Calculated properties

PBE run on spinel Er2MgSe4 (remark: 4f moments left out) finished: net magnetic moment = 0.0 μB/atom
r2SCAN+rVV10 run on KTiPSe5 (C2/m) finished: net magnetic moment = 0.0 μB/atom
r2SCAN run on LiPtF6 (R-3) finished: net magnetic moment = 0.1 μB/atom
r2SCAN run on Sc2Pd6B (P4/mmm) finished: net magnetic moment = 0.0 μB/atom
r2SCAN+rVV10 run on Tl2HgGeSe4 (I-42m) finished: net magnetic moment = 0.0 μB/atom
r2SCAN+rVV10 run on Cu3SbSe4 (I-42m) finished: net magnetic moment = 0.0 μB/atom
r2SCAN+rVV10 run on CsAgZnS2 (Cmme) finished: net magnetic moment = 0.0 μB/atom
r2SCAN run on Ho3Hg (P6_3/mmc) (remark: 4f moments left out; the magnetic order is undecided) finished: net magnetic moment = 0.2 μB/atom
r2SCAN run on La3TlC (Pm-3m) finished: net magnetic moment = 0.0 μB/atom
r2SCAN run on Th2Rh5B4 (Fmmm) finished: net magnetic moment = 0.0 μB/atom
r2SCAN run on KAgSc2Se4 (Imma) finished: net magnetic moment = 0.0 μB/atom
r2SCAN run on ScRh6Si4 (P-6m2) finished: net magnetic moment = 0.0 μB/atom
r2SCAN run on NaVO(PO4) (Cmme) finished: net magnetic moment = 0.0 μB/atom
PBE run on LiBaAlSb2 (P2/m) finished: net magnetic moment = 0.0 μB/atom
r2SCAN+U run on NbSbO4 (Cc) finished: net magnetic moment = 0.0 μB/atom
r2SCAN run on EuIr2P2 (I4/mmm) finished: net magnetic moment = 0.0 μB/atom